Calculated properties

- monoclinic GeHfO8Ti2 (P2, monoclinic), (001) biaxial strain, ε = +1.2%: CHGNet 0.3.0+D3(BJ) (machine-learned potential) E_strain 2.843 meV atom⁻¹, mean in-plane normal stress in the tension-positive convention 3.118 GPa
- tetragonal Al3NiRhRu (P4mm, tetragonal): PBEsol ΔH_f -0.8 eV/atom
- La5AlO9 (P3m1): rSCAN theoretical band gap E_g 2.9 eV
- Cu2S (Pn-3m): r²SCAN hole conductivity effective mass (directional harmonic mean) 0.564 mₑ [measured: Cu2S (γ): hole mass = 1.7 m_e (300 K)]
- AlSbTe3, sheet: PBEsol (remark: doubtful) electron affinity χ 4.3 eV
- rhombohedral CoCu2Ni2 (R3m, rhombohedral), (0001) biaxial strain, ε = +0.75%: PBEsol volume per atom 11 Å³/atom
- orthorhombic SRO (SrRuO3) (Cmcm, orthorhombic): LDA (remark: doubtful: it includes the strain energy of another functional's geometry) energy per atom referenced to the I4/mcm structure 19.80 meV atom⁻¹
- hexagonal SbSe4V (P-6m2, hexagonal), (11-20) biaxial strain, ε = +1%: PBE+D3(BJ) density of states within about 0.2 eV of the Fermi energy 0.402 states/eV per atom, spin polarization ratio near the Fermi energy -18.61 %, largest local spin magnetic moment μ_spin 0.960 μB, E_strain 0.976 meV atom⁻¹, mean in-plane normal stress in the tension-positive convention 0.773 GPa
- hexagonal NbS2Se2W (P-6m2, hexagonal): GFN1-xTB (tight binding) lowest optical-branch frequency at the BZ center (negative for an imaginary mode) 15.37 cm⁻¹
- Ti2CN (R-3m), -3% biaxial strain in the (0001) plane: PBE volume per atom 9 Å³/atom
- cubic CuMn2S4 (Fd-3m, cubic), 1.5 GPa: AM05 net spin moment 0.8 μB/atom
- CsW2O6 (Fd-3m), +1% biaxial strain in the (001) plane: PBEsol volume per atom 15 Å³/atom